Computed values

Compound & Space group & Case & Method & Remark & Result \\
\hline
single Ir adatom on bare CoSi2(111), ending in a Si-Co-Si trilayer & - & - & r2SCAN+rVV10 & this method missed its lab check on barriers & hopping diffusion barrier in the easiest direction 2.390 eV \\
hexagonal zirconium diboride & #191 & AlB$_{2}$ structure, sheared on the (11$\bar{2}$2) plane in the [$\bar{1}$$\bar{1}$23] direction, all other stresses zero & RPBE & not checked against measurements & engineering shear strain at the peak stress 31.5 % \\